Crystal & Symmetry & Case & Theory & Remark & Result \\
\hline
Al5InAsSb5 & P3m1, trigonal & substitutional lead on the aluminum site (site 1 of 5), 1 in every 20 substituted & LDA & doubtful & net spin magnetisation per cell 0.270 μB; maximum atom-resolved spin moment 0.031 μB \\
InAg6Sr2 & P-3m1, trigonal & (10-10) surface, 15.9 Å slab & r2SCAN & doubtful & density of electronic states g(E) within roughly 0.2 eV on either side of the Fermi level 0.338 states/eV per atom \\
Ti8ZnSb2 & C2/m & (110) surface, 7.8 Å film & r2SCAN+rVV10 & - & E_vac − EF 3.8 eV \\
SnGa4Pt3Sr2 & P-4m2, tetragonal & neutral vacancy on the gallium sublattice (site 1 of 3), simulation box of 30 atoms & r2SCAN & - & density of electronic states g(E) within roughly 0.4 eV on either side of the Fermi level 0.417 states/eV per atom \\